{"formula": "LaNiAl", "sg": "C2/m", "xc": "PBEsol+DMFT", "largest lasting moment of a d shell in the paramagnet [μB]": 0.029, "largest instantaneous moment of a d shell [μB]": 0.990, "mass enhancement of the quasiparticles": 1.092}